First-principles data

Zn4Si3GeN8 (P1) was studied in GGA-PBE, where its Si–neighbour distance averaged over the 4 closest atoms equals 1.772 angstrom. Within r2SCAN meta-GGA, a zirconium atom occupying an yttrium lattice site (Zr_Y) (10-fold site) in Y5Ir3 (P4/ncc) (site fraction 1/20) is found to have an average DOS within approximately ±0.4 eV of the Fermi level of 0.653 states/eV per atom. CsRbSiBrI5(010) (Imm2) (thickness t = 11.9 Å) was studied in DFT-LDA, where its VBM depth below vacuum equals 5.72 eV. Within DFT-LDA, a neutral selenium-site vacancy (V_Se) (next to 2 Bi and 1 Sb) in BiSbSeTe2 (P1) (30-atom supercell, elemental reference states) is found to have an E_form of 1.47 eV. Within SevenNet-l3i5 (machine-learned potential), ordered PbS0.5Se0.5(11-20) (R-3m) (thickness t = 6.5 Å) is found to have a specific surface energy of 0.50 J m-2. Cu substituting for Pb in PbSnSSe (R3m) (1 in 7) was studied in GGA-PBEsol, where its substitutional energy equals 1.33 eV. Within GGA-PBE, Ru2Pt(001) (Immm) (thickness t = 8.3 Å) is found to have an average nearest-neighbour interatomic distance of 2.620 angstrom, a film thickness (nucleus to nucleus) of 6.550 angstrom and a shortest interatomic distance of 2.614 angstrom. Within GGA-PBE, a neutral Cu vacancy in Al2Cu (P-3m1) (27-atom cell) is found to have an average outward displacement of the defect's nearest neighbors of -0.011 angstrom and a maximum host-atom displacement of 0.074 angstrom. Within HSE06 hybrid DFT, a sulfur atom occupying an iodine lattice site (S_I) (site 1 of 2) in 4H-CdI2 (site fraction 1/16) (remark: doubtful) is found to have a net μ_spin per cell of 1 Bohr magnetons. C40 NbSi2(0001) (P6222) (thickness t = 4.4 Å) was studied in GGA-PBEsol, where its average nearest-neighbour interatomic distance equals 2.562 angstrom, its film thickness (nucleus to nucleus) equals 2.296 angstrom and its shortest interatomic distance equals 2.562 angstrom. diamond cubic Si(111) (Fd-3m) (18.9-Å-thick slab passivated with hydrogen) was studied in HSEsol, where its VBM depth below vacuum equals 5.11 eV. Within PBEsol0, a neutral antimony-site vacancy (V_Sb) in In4PAs2Sb (Pmm2) (32 atoms per supercell) (remark: doubtful) is found to have a computed maximum bandgap in the neighbourhood of the Fermi energy of 1.005 eV and a net μ_spin per cell of 1 Bohr magnetons. An ultrathin sheet of Sn3H (F-terminated in place of the outermost H) was studied in GGA-PBE (remark: doubtful: the k-points may have missed a band edge, or a crossing of bands), where its VBM depth below vacuum equals 6.86 eV. ordered In0.25Al0.75N (P3m1) was studied in HSE06 hybrid DFT, where its computed maximum bandgap in the neighbourhood of the Fermi energy equals 2.605 eV and its computed energy gap between occupied and unoccupied states equals 2.605 eV. Within GGA-PBEsol, a chlorine atom occupying a selenium lattice site (Cl_Se) (site 1 of 3) in Mg6S2Se3Te (P3m1) (site fraction 1/12) is found to have a substitutional energy of 0.99 eV. Within r2SCAN meta-GGA, an ultrathin sheet of GeS is found to have a CBM depth below vacuum of 3.19 eV.